With PBEsol, we obtain for a Rh-for-Co substitution in LaCoC₂ (lanthanum cobalt carbide) (P4₁, no. 76) (25% Rh-doped) a calculated electronic gap between occupied and empty levels of 0.000 eV.

Calculations on a neutral vacancy on the Ge sublattice in Sr₄GeSeI₂ (P2/m, no. 10) (calculated in a cell of 32 atoms) with HSE06 yield a calculated electronic gap between occupied and empty levels of 0.000 eV.

Calculations on a P-for-Si substitution (site 4 of 7) in ordered Sn₀.₁₂₅Si₀.₈₇₅ (Pmm2, no. 25) (1 in every 28 substituted) with BLYP yield a calculated electronic gap between occupied and empty levels of 0.000 eV.

With BLYP, we obtain for Pb substituting for In (next to 2 P and 2 Sb) in In5P2AsSb2 (I-4m2) (1 in 25) a calculated electronic gap between occupied and empty levels of 0.000 eV.

Calculations on a Nb-for-Ti substitution in BaTiS₄ (barium titanium sulfide) (C2/c, no. 15) (1 in every 8 substituted) with r2SCAN yield a calculated electronic gap between occupied and empty levels of 0.469 eV.

Calculations on ordered Sc₀.₈₇₅Ga₀.₁₂₅N (C2/m, no. 12) with LDA yield a calculated electronic gap between occupied and empty levels of 0.129 eV.

Calculations on a W-for-Nb substitution (site 3 of 5) in ordered NbAs₀.₅P₀.₅ (C2, no. 5) (1 in every 16 substituted) with vdW-DF (remark: doubtful) yield a calculated electronic gap between occupied and empty levels of 0.000 eV.

Calculations on stannite Cu₂CdGeTe₄ with GW (G₀W₀@r²SCAN) yield a calculated electronic gap between occupied and empty levels of 0.285 eV.